cristobalite-like germanium diselenide (No. 122), Kᵢ; r²SCAN+rVV10 (remark: this charge state isn't settled); nearest-neighbour K–Se distance, charge state -1 2.88 angstrom; nearest-neighbour K–Se distance, charge state -3 2.92 angstrom
ordered Mg₀.₁₂₅Zn₀.₈₇₅Se (F-43m), substitutional potassium on the zinc site, chemically ordered alloy, 4b site, 4 Se neighbors, mean bond length 2.47 Å; HSE06; nearest-neighbour K–Se distance, charge state +1 2.90 angstrom; off-center displacement of K (charge state +1) 1.77 angstrom; nearest-neighbour K–Se distance, charge state 0 2.88 angstrom; off-center displacement of K (charge state 0) 0.65 angstrom; nearest-neighbour K–Se distance, charge state -1 2.87 angstrom; off-center displacement of K (charge state -1) 0.21 angstrom